First-principles data

Within optB88-vdW//rev-vdW-DF2, the reaction SiI3OH* → SiI2OH* + I* on Si-terminated Mo3Si(110) (remark: the same calculation in rev-vdW-DF2 missed its lab check; the barrier may be too low, as DFT didn't follow the whole path) is found to have an energy barrier for the surface reaction from the adsorbed initial state of 0.38 eV and an E_TS relative to the gas-phase reactant of -1.96 eV.
A surface Mo atom (bonded to 10 Mo, and to I of the adsorbate; 0.1 Å above the adsorbate-free surface's top heavy atom; one of 3 alike) beside intact adsorbed EtI on pristine molybdenum (110) substrate (0.89 nm⁻² coverage) was studied in r2SCAN+rVV10 (remark: at best metastable, as a reacted form is lower), where its smallest bond length d(Mo–Mo) equals 2.67 Å, its largest bonded Mo–Mo distance equals 3.16 Å and its d(Mo–I_ads) equals 2.82 Å.
Within optB88-vdW//rev-vdW-DF2, layer of O adatoms on the (10-15) surface of Ru (slab cell with a surface area of 1.35 nm²) is found to have an average formation energy per adsorbate with respect to O2 gas, 0.7 adsorbates/nm² of -3.21 eV, an average formation energy per adsorbate with respect to O2 gas, 3.0 adsorbates/nm² of -3.12 eV, an average formation energy per adsorbate with respect to O2 gas, 5.9 adsorbates/nm² of -2.80 eV, an average formation energy per adsorbate with respect to O2 gas, 8.9 adsorbates/nm² of -2.59 eV, an average formation energy per adsorbate with respect to O2 gas, 11.8 adsorbates/nm² of -2.43 eV and an average formation energy per adsorbate with respect to O2 gas, 13.3 adsorbates/nm² of -2.33 eV.
Within r2SCAN+rVV10, AlN (wurtzite), Mg content 16.7% and Zr content 16.7% of cation sites (zero external stress, random alloy modelled by one Al32Mg8Zr8N48 SQS, no domain walls) (remark: this method missed its lab check) is found to have a 33 component of the piezoelectric strain tensor d of 16.5 pm/V, a 31 component of the piezoelectric strain tensor d of -6.1 pm/V, a 15 component of the piezoelectric strain tensor d of -3.1 pm/V and a d33,f (clamped film, along c) of 10.17 pm/V.